DFT results

PBEsol gives Fe3SnY3 (Cmcm) a K0 of 92 GPa.

PET-OMat-S (machine-learned potential) predicts that Al4CuNi (C2/m) has a K0 of 108 GPa.

r2SCAN gives Fe6IrSi (R-3m) a K0 of 179 GPa.

SevenNet-0 (machine-learned potential) gives Cl6MgSn (R-3) a K0 of 20 GPa.

r2SCAN gives As4CdMgSi2 (I-4) a K0 of 68 GPa.

PET-OMat-S (machine-learned potential) gives Pd3Pt3Si8 (P2/m) a K0 of 141 GPa.

r2SCAN predicts that CuNb4RhW2 (R-3m) has a K0 of 220 GPa.

rVV10 gives Ga2MnS4 (P-3m1) (remark: not the ground state) a K0 of 41 GPa.